Computed values

PrGaO3 (praseodymium orthogallate) (Pnma, #62), neutral vacancy on the O sublattice (V_O), O-rich
functional: r²SCAN
formation energy E_f: 5.74 eV

MgGe2Te2 (P-3m1, #164), neutral vacancy on the Ge sublattice (V_Ge), Ge-rich
functional: r2SCAN+rVV10
formation energy E_f: 1.14 eV

Pb3CdRu4O14 (Pmna, #53), neutral vacancy on the O sublattice (V_O), O-rich
functional: r²SCAN
formation energy E_f: 0.35 eV

Ag2CuAsSe4 (I-4), neutral Ag vacancy, Ag-rich
functional: r2SCAN+rVV10
formation energy E_f: 0.26 eV

PtTi7O16 (P-42m, #111), neutral vacancy on the O sublattice (V_O), O-rich
functional: r²SCAN
formation energy E_f: 2.15 eV

Sr2AlAsO6 (Fm-3m, #225), neutral vacancy on the O sublattice (V_O), O-rich
functional: r²SCAN
formation energy E_f: 3.93 eV

TaNi13Pd2Al4 (P4/mmm, #123), neutral vacancy on the Al sublattice (V_Al), Al-rich
functional: r²SCAN
formation energy E_f: 3.25 eV

AlAs (aluminium arsenide) (P42/mnm, #136), neutral vacancy on the Al sublattice (V_Al), Al-rich
functional: r²SCAN
formation energy E_f: 4.36 eV